At the HSE06-D3(BJ)//r²SCAN+rVV10 level, an inhibitor layer of butylphosphonic acid (bound by BuPO3H2 + OH* → PC4H10O3* + H2O) on a-TiO2 (4.1 OH/nm²) (1.46 nm² cell) (remark: r2SCAN+rVV10 missed its lab check on layers' densities and losses; one patch of a glass that a learned potential made) shows a θ_sat, until sites run out or further molecules gain over 1.1 eV less than the first of 3.4 molecules per nm². According to HSE06 ΔSCF on r²SCAN+rVV10 geometries, an N atom (in C6H18HfN3; bonded to 2 C and Hf; one of 3 alike) of the adsorbed product of the step N-H* + Hf(NMe2)4 → N-Hf(NMe2)3* + HNMe2 on β-Si3N4(10-10) surface with 4.5 NH2 and 4.5 NH groups per nm² (coverage 0.76 per nm²) (remark: its lab check passed, but had no case like this; the product may have lower forms) has a N 1s BE (vs. E_vac of the adsorbate-free surface, one-point calibration to experiment) of 401.55 eV and a binding energy offset of the nitrogen 1s photoemission peak from the substrate's own peak of 0.14 eV. According to B2GP-PLYP-D3(BJ)//ωB97X-D3(BJ), the IrI(CO) + CO dissociation channel of the isolated IrI(CO)2 molecule (remark: not checked against measurements; includes a large, rough spin-orbit shift; a ground state's spin is unsure) has a 0 K bond dissociation energy of 2.82 eV. At the DFT (r2SCAN) level, an O atom (bonded to 1 In and 3 Zn; 3.04 Å from the defect) at an O vacancy (charge 0; the missing O was bonded to 1 In and 3 Zn; nearest metals In at 1.5 Å, Zn at 1.8 Å, Zn at 1.9 Å, Zn at 2.6 Å and Zn at 3.0 Å) in amorphous indium gallium zinc oxide with an atomic ratio of In:Ga:Zn = 5:1:6 (remark: not checked against measurements; a learned potential made the glass; with the core hole its sign may differ) shows an O 1s XPS binding energy shift (initial-state approximation) referenced to the mean of all O sites in the defect-free film of 0.55 eV and a change in the atom's initial-state O 1s binding energy on introducing the defect of 0.12 eV. According to r²SCAN+rVV10//rev-vdW-DF2, the reaction Ir(EtCp)* + O* → Ir* + cyclo[C(CH2CH3)(O)CHCHCHCH]* on Ir(111) (remark: this method puts whole depositions too far uphill) has a ΔE_rxn (species adsorbed separately) of 1.20 eV. At the RPBE on rescaled r²SCAN geometries level, a freestanding (001) thin film (t = 1.71 nm) of TaP (tantalum phosphide) (I4_1md, tetragonal) (12 atomic layers, unlike faces with the top one Ta-terminated) (remark: not checked against measurements) shows an excess energy with respect to bulk at 0 K of 0.265 eV per atom and an excess energy normalized by the nominal surface area at 0 K of 2.27 J m⁻². According to hybrid DFT (HSE06), Ru in an interstitial position in quartz-type germania (remark: a lower state may be missing; a further charge may be stable; a charge may not be stable; the carriers may be the host's own; this method missed its lab check) has a maximum stable charge state, q_max of 4 e. According to optB88-vdW//rev-vdW-DF2, CH3C(O)NCH2(ads) on Ru(0001) (remark: the same calculation in rev-vdW-DF2 missed its lab check) has a chemisorption or physisorption energy (negative if bound) of -2.87 eV and an E_form using CH4, NH3, H2O and H2 gases as references of 1.96 eV. At the LAK on r²SCAN geometries level, an O atom (bonded to 2 Ga and 1 Zn; 3.91 Å from the defect) at an O vacancy (charge 0; the missing O was bonded to 1 In and 2 Ga; nearest metals Ga at 1.3 Å, Ga at 1.6 Å, In at 2.2 Å, In at 3.4 Å and Ga at 3.4 Å) in amorphous indium gallium zinc oxide with an atomic ratio of In:Ga:Zn = 1:4:1 (remark: such values missed their lab check; a learned potential made the glass; the sign means little, as η is near 1) shows a nuclear quadrupole coupling constant C_Q of ¹⁷O of 3.62 MHz. At the DLPNO-CCSD(T)/CBS//B3LYP-D4 plus ωB97M-V/SMD solvation with no outer waters level, the formation of [Cd(CH2N5)(H2O)5]⁺ from [Cd(H2O)7]²⁺ and CH2N5⁻ with release of 2 H2O in aqueous solution (ligand, in any protonation state: 5-aminotetrazolate) (remark: the same calculation in ωB97M-V/SMD missed its lab check; the method's mean absolute error on like measurements is 9.5 log units) shows a log₁₀ K_bind (25 °C) of 5.8. According to r²SCAN+rVV10, the etch step CH3F(g) → CH3 (on 1 O) + F (on 1 Ir) (CH3F breaking its C-F bond) on bare IrO2(110) (1.20 nm² cell) (remark: a structure isn't fully relaxed) has a F-C separation at the saddle point (bond broken in the reaction) of 2.15 Å and a minimum possible magnitude of the TS imaginary frequency of 432 cm-1. At the DFT (r2SCAN) level, Ti at the Σ17 (410)[001] symmetric tilt grain boundary in fcc Cu (most stable site, one solute atom per 0.79 nm²) shows a closest Ti-Cu separation at the solute atom of 2.65 Å, an atoms-in-molecules (AIM) charge of the Ti solute atom of 1.43 e, an on-site moment of the Ti solute by Hirshfeld population analysis of 0.66 μ_B and a Voronoi volume of the Ti solute of 15.0 Å³.